Crystal  Space group  Method  Bulk modulus [GPa]
full-Heusler ScAu₂Al  -  DFT (LDA)  142
CCl2F2  Fdd2  r²SCAN+rVV10  9
Ge1 Ni2 Pb1  Pbcm  DFT-r2SCAN  117
F5 Mn1 Rb2  P4/mmm  r²SCAN+U  25
Ge1 Ti1 Tm1  P4/nmm  DFT-r2SCAN  98
Fe5CoGa2  Pbam  DFT-r2SCAN  166
Mn2 Pd3 Sn1  C2/m  DFT-r2SCAN  138
Bi1 O8 Sr6  Fm3̄m  DFT-r2SCAN  86